the second transition state in the aqueous oxidation of the Si-P bond of SiH2(OH)-PH2 (a cluster model of phosphorus-doped silicon) by H2O2 with HCl (3 further explicit waters, etchant at 1 mol/L, its parts already together, multistep oxidation; at this point: P-O forms, Si-P breaks, O-O breaks and H transfer) was studied in ωB97M-V/SMD//B3LYP-D4, where its Wiberg bond index of the Si–P bond to the leaving group equals 0.71, its IAO net charge q(Si) of the central atom equals 1.08 e and its IAO partial charge of the leaving phosphorus atom equals -0.19 e.
the second intermediate in the aqueous cleavage of the Si-P bond of SiF3-PH2 (a cluster model of phosphorus-doped silicon) by HF2⁻ (3 further explicit waters, etchant at 1 mol/L, associative path; at this point: adduct) was studied in ωB97M-V/SMD//B3LYP-D4, where its Wiberg bond index of the Si–P bond to the leaving group equals 0.70, its IAO net charge q(Si) of the central atom equals 1.81 e and its IAO partial charge of the leaving phosphorus atom equals -0.31 e.